First-principles data

crystal, space group, method, result
rhombohedral C1 La2 S1, R-3m, r²SCAN, imaginary part of the dielectric constant due to interband transitions at 3 eV 3.5; imaginary part of the dielectric constant due to interband transitions at 5 eV 8.0
trigonal Ca1 Ni2 P2 Y1, P-3m1, r²SCAN, imaginary part of the dielectric constant due to interband transitions at 0.5 eV 25; imaginary part of the dielectric constant due to interband transitions at 0.75 eV 51; imaginary part of the dielectric constant due to interband transitions at 1 eV 20; imaginary part of the dielectric constant due to interband transitions at 1.25 eV 12; imaginary part of the dielectric constant due to interband transitions at 1.5 eV 8.5; imaginary part of the dielectric constant due to interband transitions at 2 eV 9.9
hexagonal Ag5 Mg1, P-62m, r²SCAN, imaginary part of the dielectric constant due to interband transitions at 0.5 eV 35; imaginary part of the dielectric constant due to interband transitions at 0.75 eV 15; imaginary part of the dielectric constant due to interband transitions at 1 eV 15; imaginary part of the dielectric constant due to interband transitions at 1.25 eV 22; imaginary part of the dielectric constant due to interband transitions at 1.5 eV 13; imaginary part of the dielectric constant due to interband transitions at 2 eV 3.9
orthorhombic Ge1 Nb1 S3, Pnma, r2SCAN+rVV10, imaginary part of the dielectric constant due to interband transitions at 3 eV 2.8; imaginary part of the dielectric constant due to interband transitions at 5 eV 8.7
rhombohedral Nd3 Pt2, R-3, r²SCAN, imaginary part of the dielectric constant due to interband transitions at 0.5 eV 92; imaginary part of the dielectric constant due to interband transitions at 0.75 eV 54; imaginary part of the dielectric constant due to interband transitions at 1 eV 39; imaginary part of the dielectric constant due to interband transitions at 1.25 eV 31; imaginary part of the dielectric constant due to interband transitions at 1.5 eV 25; imaginary part of the dielectric constant due to interband transitions at 2 eV 18
orthorhombic Ge1 Ni3 Y4, Pmm2, r²SCAN, imaginary part of the dielectric constant due to interband transitions at 3 eV 10; imaginary part of the dielectric constant due to interband transitions at 5 eV 6.2
cubic In1 O1 Sc3, Pm-3m, r²SCAN, imaginary part of the dielectric constant due to interband transitions at 0.5 eV 3.4; imaginary part of the dielectric constant due to interband transitions at 0.75 eV 16; imaginary part of the dielectric constant due to interband transitions at 1 eV 16; imaginary part of the dielectric constant due to interband transitions at 1.25 eV 12; imaginary part of the dielectric constant due to interband transitions at 1.5 eV 20; imaginary part of the dielectric constant due to interband transitions at 2 eV 16
tetragonal Al2 Ir2 Mn2 Ta1 Zr1, P-4m2, r²SCAN, imaginary part of the dielectric constant due to interband transitions at 0.5 eV 36; imaginary part of the dielectric constant due to interband transitions at 0.75 eV 41; imaginary part of the dielectric constant due to interband transitions at 1 eV 31; imaginary part of the dielectric constant due to interband transitions at 1.25 eV 25; imaginary part of the dielectric constant due to interband transitions at 1.5 eV 19; imaginary part of the dielectric constant due to interband transitions at 2 eV 18